PBEsol ΔSCF on r²SCAN+rVV10 geometries gives a surface O atom (bonded to H and Hf, and to Ta of the adsorbate; donating an H bond to O; 1.7 Å below the adsorbate-free surface's top heavy atom) beside the adsorbed product of the step O-H* + TaCl5 → O-TaCl4* + HCl on HfO2 (amorphous, 6.7 surface OH per nm²) (adsorbed at a surface density of 0.84 × 10¹⁴ per cm²) (remark: its lab check passed, but had no case like this; one small patch, and a learned potential made the glass; the product may have lower forms) a BE(O 1s) relative to E_vac of the surface prior to adsorption (single-line experimental calibration) of 536.34 eV and an O 1s BE shift from the substrate signal of 1.82 eV.